Calculations on Ba3RhH5 (space group I4/mcm, #140) with HSE06 yield a calculated energy band gap of 0.65 eV.
Calculations on Pt2SeBr2 (space group I-4m2, #119) with rev-vdW-DF2 yield a magnetization M of 0.00 μB/atom.
Calculations on NdMnCoSiC (space group C2/m, #12) with r2SCAN (remark: 4f moments left out) yield a magnetization M of 0.00 μB/atom.
Calculations on Cs3YSb2 (space group Ibam, #72) with r2SCAN yield a calculated energy band gap of 1.11 eV.
Calculations on Sr6PtHg3 (space group Immm) with r2SCAN yield a calculated energy band gap of 0.00 eV.
Calculations on BaRh2PbBi (space group I4mm) with r2SCAN yield an atomic volume of 26.2 A^3/atom.
Calculations on Tl3MnF5 (space group P6_3/mcm, #193) with r²SCAN+U yield an E_f of -2.16 eV per atom.
Calculations on K2Pt2In (space group C2/c, #15) with r2SCAN yield a density ρ of 7.19 g/cm3, a decomposition energy (negative if stable) of 20 meV per atom, a cohesive energy of 3.44 eV per atom and a Fermi-level density of states of 0.33 per eV per atom.